Calculated properties

Crystal; System; Method; Remark; Vertical electron detachment energy of the anion [eV]
gaseous ZrCl2I; name: dichloroiodozirconium; PBE0-D3(BJ)//ωB97X-D3(BJ); "not checked against measurements; a ground state's spin is unsure; probably a little low, as the bonds to iodine come out too short"; 1.80
gaseous ReH3; name: rhenium trihydride; PBE0-D3(BJ)//ωB97X-D3(BJ); "not checked against measurements; the ion may have a lower form"; 1.23